Simulation summary

Calculations on dissolved Hf in PtAl2 in Fm-3m (rich limits set by the pure elements or spontaneous vacancies, ignoring other compounds) with optB86b-vdW on r²SCAN geometries (remark: the same calculation in r2SCAN missed its lab check) yield an equilibrium activation energy of diffusion by Al vacancies, from its most stable site (Pt-rich) of 1.81 eV and an equilibrium activation energy of diffusion by Al vacancies, from its most stable site (Al-rich) of 3.14 eV.
With TASK, we obtain for O vacancy with added S near the amorphous Al2O3/amorphous InGaZnO4 interface (0.6 angstroms inside the Al2O3 (amorphous) from interface 1) (remark: one site in one model; one charge is only metastable; the glass itself may hold the carrier; the passivant doesn't stay bonded at the defect; includes a wider rearrangement of the stack; an unsure charge correction; its depth differs with its charge; the same calculation in HSE06 missed its lab check) a transition level above valence band of amorphous InGaZnO4 (+6/+4) of 0.10 eV.
With r²SCAN ΔSCF on r²SCAN+rVV10 geometries, we obtain for an F atom (bonded to Si of the surface; one of 2 alike) of reacted ClF3 (split into CH3Cl (with CH3 from the slab, with no bond to the surface), CH3F (with CH3 from the slab, with no bond to the surface) and 2 × F (on Si)) on (101)-oriented α-cristobalite SiO2 with surface concentrations of 2.4 × 10¹⁴ OSi(CH3)3/cm² and 2.4 × 10¹⁴ OH/cm² (areal coverage of 0.61 per square nanometer) (remark: not checked against measurements; one of several forms of this termination; other products may be lower) a core-level F 1s binding-energy shift (relative to F bonded to Cl in gaseous ClF3, a mean over 3 such atoms) of -2.17 eV, an initial-state part of the F 1s shift (relative to F bonded to Cl in gaseous ClF3, a mean over 3 such atoms) of -2.06 eV and a final-state (screening) part of the F 1s shift (relative to F bonded to Cl in gaseous ClF3, a mean over 3 such atoms) of -0.11 eV.
With binary-encounter-Bethe (BEB) theory on G0W0 levels//ωB97X-D3(BJ), we obtain for gaseous Mo(CO)4(PF3) (name: tetracarbonyl(trifluorophosphine)molybdenum) (remark: not checked against measurements) a total electron-impact ionization cross section at 70 eV of 23.2 Å², a total electron-impact ionization cross section at 100 eV of 23.7 Å², a total electron-impact ionization cross section at 200 eV of 20.2 Å², a total electron-impact ionization cross section at 500 eV of 12.7 Å² and a total electron-impact ionization cross section at 1000 eV of 7.88 Å².
With HSEsol, we obtain for Cd on the Ga site adjacent to the Li interstitial in alpha-GaN (minimum-energy configuration at every charge state) (remark: not checked against measurements) a transition level above valence band (+1/0) of 0.05 eV, a pressure coefficient of the transition level's height above the valence band (+1/0) of -1 meV/GPa and a pressure coefficient of the transition level's depth below the conduction band (+1/0) of 38 meV/GPa.
With r²SCAN+rVV10, we obtain for tetragonal P42/nmc ZrO2 with Al substituting 12.5% of the cation sites and charge-compensating vacancies on 3.12% of the O sites (epitaxial constraint: polar phase (111), biaxial strain 0%, orientation of lowest energy for this phase, 1 SQS, Zr28Al4O62) (remark: the tetragonal cell is distorted, and is tetragonal only on average) a mean Born effective charge of Al of 3.18 e, a mean Born effective charge of Zr of 5.28 e and a mean Born effective charge of O of -2.59 e.
With rev-vdW-DF2//r²SCAN+rVV10, we obtain for the etch step (*Si)2(*SiH)Si(NH2) + HF(g) + H2O(g) → (*Si)2SiF(NH2) + *SiH2 + H2O(g) (HF breaking the Si-Si dimer bond, with H2O as the proton's relay) on (NH2 + H)/Si(100)-(2×1) (one pair on each dimer, every NH2 on the same side of the row) (1.18 nm² supercell) (remark: not checked against measurements) a co-adsorption energy of both molecules before reaction (negative if bound) of -1.37 eV.
With PBEsol on rescaled r²SCAN geometries, we obtain for the B–vacancy complex in W in Pm-3n, cubic (minimum-energy W site, vacancies in thermal equilibrium, B2H6 and H2 each at 1 bar, with no compound allowed to form) (remark: not checked against measurements) a log10 of the solubility in B atoms per host atom (100 °C) of -23.5, a log10 of the solubility in B atoms per host atom (400 °C) of -10.3 and a log10 of the solubility in B atoms per host atom (800 °C) of -4.0.